Calculated properties

At the PBE level, tetragonal Pb3SnTe4 (space group P4/mmm) shows a cell volume per atom of 34.8 Å^3/atom.
According to PBEsol, tetragonal Bi2TiAlO6 (space group P4/mmm) has a density of states within about 0.2 eV of the Fermi energy of 0.278 states/eV per atom.